Calculated properties

Ca4ZnSn2 (R-3m) was studied in r2SCAN (remark: metallic, and in good metals electrons carry most of the heat), where its B/G equals 1.33, its longitudinal elastic wave velocity (vl) equals 4.43 km s⁻¹, its sound velocity vT (shear mode) equals 2.71 km s⁻¹, its average sound velocity equals 2.99 km s⁻¹, its characteristic Debye temperature Θ equals 285 K and its theoretical minimum κL equals 0.56 W m-1 K-1.

Within r2SCAN, VNiPt (Imm2, orthorhombic) (remark: metallic, and in good metals electrons carry most of the heat) is found to have a B/G of 2.44, a longitudinal elastic wave velocity (vl) of 5.47 km s⁻¹, a sound velocity vT (shear mode) of 2.82 km s⁻¹, an average sound velocity of 3.16 km s⁻¹, a characteristic Debye temperature Θ of 401 K and a theoretical minimum κL of 1.1 W m-1 K-1.